DFT results

[HSE06 on r2SCAN geometries (VASP)] cadmium selenide (CdSe) [P6_3mc], Li substituting for Cd at the I2 intrinsic stacking fault on (0001), charge -1, relative to its site in the bulk on the polar fault's lower-energy side (remark: not checked against measurements; uncertain by about 0.01 eV from the potential step across the fault): site energy ΔE in a cubic stacking environment, 0.4 Å from the centre of the planar defect towards the cation-terminated face = 0.021 eV, site energy at 3.1 Å from the fault center toward the anion face (cubic stacking) = 0.045 eV, segregation energy in a hexagonally stacked layer 4.0 Å from the fault centre towards the cation face = 0.004 eV
[r2SCAN (VASP)] boron phosphide (BP) [F-43m], P vacancy at the coherent (111) twin boundary, a rotation twin, charge +1, relative to its site in the bulk on the polar fault's lower-energy side (remark: not checked against measurements; uncertain by about 0.005 eV from the potential step across the fault): segregation energy in a hexagonally stacked layer 1.0 Å from the fault centre towards the cation face = 0.147 eV, site energy at 1.6 Å from the fault center toward the anion face (cubic stacking) = 0.083 eV, site energy ΔE in a cubic stacking environment, 3.6 Å from the centre of the planar defect towards the cation-terminated face = 0.132 eV, site energy at 4.3 Å from the fault center toward the anion face (cubic stacking) = 0.013 eV, site energy at 6.9 Å from the fault center toward the anion face (cubic stacking) = 0.000 eV